coherent epitaxial Si0.5Ge0.5 film on Si(001), Ge atom (bonded to 1 Si at 2.41 Å and 2 Ge at 2.46 to 2.53 Å; 2.0 Å from the defect's centre; 2.0 Å into the Si0.5Ge0.5 from the interface) at a Si vacancy (charge -1; spin moment 1 μB; 0.7 Å into the Si0.5Ge0.5 from the interface) in a stack / HSE06 (remark: one small model of the interface) / q_Ge (IAO, ground state) -0.15 e